Computed values

1. triclinic ZnGa2S4 (#2): r2SCAN shear modulus 27 GPa, Young's modulus 68 GPa